Simulation summary

La2Zn3 (P-3m1), on the lattice of Sr2Zn3 by LDA (VWN) → calculated electronic band gap 0.00 eV
TaAg2In (P4mm) by hybrid DFT (HSE06) → calculated electronic band gap 0.00 eV
Hg3Mn3Se4Te2 (P3m1) by DFT (PBEsol) (remark: not the ground state) → calculated electronic band gap 0.00 eV
Ir2RhAl3 (Cmmm) by HISS+SOC → calculated electronic band gap 0.00 eV
titanium orthosilicate (TiSiO4) (I-4), -1.5% equibiaxial strain in (001) by HSE12s (remark: doubtful: the result may owe much to the strain of another method's geometry) → calculated electronic band gap 6.29 eV
Cd4Mg3Se2Te5 (R3m), on the lattice of Hg4Mg3Se2Te5 by revPBE0 → calculated electronic band gap 2.17 eV
Ti4Co2AlGa5 (I4mm) by hybrid DFT (HSE06) → calculated electronic band gap 0.00 eV
Al3PAs2 (P63mc), -3% [1-100] uniaxial strain by sX-LDA → calculated electronic band gap 1.54 eV